First-principles data

c-diindium trioxide, C at the O position adjacent to F at the O position (CO–FO), charge 0, spin 1/2, about C1 symmetry, nucleus: In with 5 O at 2.18 to 2.21 Å and 1 C at 2.33 Å, 2.33 Å from the atom with the most spin
functional: DD-PBE0 on HSE06 geometries
remark: this charge is never the stable one; the isotropic part lacks core polarization
isotropic ¹¹⁵In hyperfine coupling a: 372 MHz
axial ¹¹⁵In hyperfine coupling b (A∥ = a + 2b): 38.0 MHz